Compound, Case, Method, Remark, Si 2p core-level shift relative to the same atom in the defect-free structure [eV]
SiO2 film on the Si(001) substrate in model 3, Si atom (bonded to 2 O at 1.64 to 1.65 Å and 2 Si at 2.32 to 2.34 Å; 0.7 Å from the defect's centre; 0.9 Å into the Si from the interface) at a regular Si-Si bond with added H (charge 0; spin moment 1 μB; 0.5 Å into the Si from the interface) in a stack, HSE06 ΔSCF, "atoms' shifts narrowly missed their lab check; one small model of the interface; the mean of any spin-split line; the passivant doesn't stay bonded at the defect; the named bond stays whole, and another breaks; the frozen core made Si's shifts 12% too large in test molecules", 0.09